Ga2Sc3 (I4/mcm) by r2SCAN -> formation energy from the elements -0.64 eV atom⁻¹
Ca3ZnSe4O12 (I41/a) by r2SCAN -> formation energy from the elements -1.84 eV atom⁻¹
Y2ScIn (Imm2) by r2SCAN -> formation energy from the elements -0.31 eV atom⁻¹
Bi2Sc3Sb (Immm) by r2SCAN+rVV10 -> formation energy from the elements -0.95 eV atom⁻¹
BiInMg14 (P-6m2) by r2SCAN -> formation energy from the elements -0.04 eV atom⁻¹
VTeSe4 (C2/m) by r2SCAN+rVV10 -> formation energy from the elements -0.41 eV atom⁻¹
AlNi12V3 (P4/mmm) by r2SCAN -> formation energy from the elements -0.25 eV atom⁻¹
SrFePdAl5 (Imm2) by r2SCAN -> formation energy from the elements -0.40 eV atom⁻¹